Calculated properties

We ran r²SCAN on NaLiOsCl6 (P-31c) and found that its main component Vzz of the EFG tensor at Os is 38.2 ×10²¹ V/m², its quadrupole asymmetry parameter for osmium is 0.07, its size of the Os NMR quadrupolar coupling CQ is 795 MHz and its highest NQR transition frequency for Os is 398 MHz.
We ran r²SCAN on La5V3O7S6 (#59) and found that its mean Bader effective charge QB of La is 2.09 e, its mean Bader effective charge QB of V is 1.83 e, its mean Bader effective charge QB of O is -1.27 e and its mean Bader effective charge QB of S is -1.17 e.
When Sc3Ru2Zn (#123) is calculated with r²SCAN, the first (lowest) plasmon energy is 12.35 eV and the hyperbolic window width is 0.00 eV.
We ran r2SCAN + SOC on Sc2CoPt (#123) and found that its m_orb(Sc) for M ∥ c is -0.028 μ_B and its μ_orb of Sc (spins ∥ a) is -0.010 μ_B.
We ran r²SCAN on Y3Ir2PtIn3 (#189) and found that its main component Vzz of the EFG tensor at Pt is 10.4 ×10²¹ V/m² and its quadrupole asymmetry parameter for platinum is 0.00.
When Rb3Ce3CrSe8 (#166) is calculated with r2SCAN+rVV10, the 4f orbital population per Ce atom (occupied states) is 1.1 and the Ce 4f-band center vs. EF (occupied states) is -0.53 eV.
We ran HSE06 + SOC on LaTeF (#194) and found that its Seebeck tensor component Saa at 600 K without doping is -209 μV/K and its Seebeck coefficient along c at zero doping and T = 600 K is -791 μV/K.
When Zr4FeAl (P4/mcc) is calculated with r²SCAN, the mean atomic spin moment of iron including its induced spin density is 1.13 μ_B.
When NiCu (#227) is calculated with r²SCAN (remark: elastically unstable), the stiffness matrix element C11 is 169 GPa, the stiffness matrix element C12 is 196 GPa and the stiffness matrix element C44 is 138 GPa.
When Fe2IrPd (#47) is calculated with r²SCAN, the main component Vzz of the EFG tensor at Ir is 6.95 ×10²¹ V/m², the quadrupole asymmetry parameter for iridium is 0.97, the size of the Ir NMR quadrupolar coupling CQ is 137 MHz and the highest NQR transition frequency for Ir is 78.6 MHz.
We ran r²SCAN on LaIrPtGa5 (#44) and found that its size of the Ir NMR quadrupolar coupling CQ is 67.3 MHz, its highest NQR transition frequency for Ir is 38.3 MHz, its main component Vzz of the EFG tensor at Pt is -5.78 ×10²¹ V/m² and its quadrupole asymmetry parameter for platinum is 0.08.
We ran r2SCAN+rVV10 on the 197Au Mössbauer spectrum of PrAuSb2 (P4/nmm) and found that its gold quadrupole splitting Δ is -0.25 mm/s, its main component Vzz of the EFG tensor at Au is -2.32 ×10²¹ V/m² and its quadrupole asymmetry parameter for gold is 0.00.
We ran r2SCAN+rVV10 with HSE06 band edges on a ZnPS3/GaS heterobilayer and found that its CBO (ZnPS3 relative to GaS) is 0.173 eV.
We ran r2SCAN+rVV10 shifted to the HSE06 gap on C24H26N2O2Si2 (#2) and found that its Abbe value is 8.1.
We ran HSE on Se on In's site in In2GeSe (I-42d) and found that its transition level ε(+/0) measured from the VBM is 0.02 eV, its transition level ε(+/0) measured down from the CBM is 0.47 eV, its transition level ε(0/-) measured from the VBM is 0.47 eV and its transition level ε(0/-) measured down from the CBM is 0.02 eV.
We ran HSE on substitutional N on the S site in chalcopyrite CuInS2 (#122) and found that its transition level ε(0/-) measured from the VBM is 0.43 eV and its transition level ε(0/-) measured down from the CBM is 0.77 eV.
When Rb3K2AuSb2 (#166) is calculated with r2SCAN+rVV10, the main component Vzz of the EFG tensor at Au is -52.1 ×10²¹ V/m² and the quadrupole asymmetry parameter for gold is 0.00.
When CsV4S8 (#5) is calculated with r²SCAN, the electron mass parallel to the b-axis is 0.62 mₑ, the electron effective mass along the a axis is 2.6 mₑ and the me* (⊥ ab) is 36 mₑ.
We ran r2SCAN + SOC on CrRh6Zn (#123) and found that its anisotropy constant K is 0.098 MJ/m³ and its E_MAE is 0.066 meV per magnetic atom.
When Hg3AsSe4I (#186) is calculated with r2SCAN+rVV10, the main component Vzz of the EFG tensor at Hg is 34.2 ×10²¹ V/m², the quadrupole asymmetry parameter for mercury is 0.44, the size of the Hg NMR quadrupolar coupling CQ is 320 MHz and the highest NQR transition frequency for Hg is 165 MHz.
When TaPd2Au (Pmmm) is calculated with r²SCAN, the main component Vzz of the EFG tensor at Au is 9.54 ×10²¹ V/m², the quadrupole asymmetry parameter for gold is 0.01, the size of the Au NMR quadrupolar coupling CQ is 126 MHz and the highest NQR transition frequency for Au is 63.1 MHz.
We ran r2SCAN+rVV10 on La7TcCl12 (#148) and found that its electron effective mass mn* (density of states) is 6.1 mₑ, its 300 K effective density of conduction-band states NC is 3.7e+20 cm^-3, its hole effective mass is 1.5 mₑ, its DOS effective mass m*_DOS (holes) is 3.9 mₑ and its NV (300 K) is 1.9e+20 cm^-3.
When Ti2NiGe2 (C2/m) is calculated with r²SCAN, the stiffness matrix element C46 is 2.0 GPa.
When TiCoIn (Cmcm) is calculated with r2SCAN + SOC, the anisotropy constant K is 0.012 MJ/m³ and the E_MAE is 0.0037 meV per magnetic atom.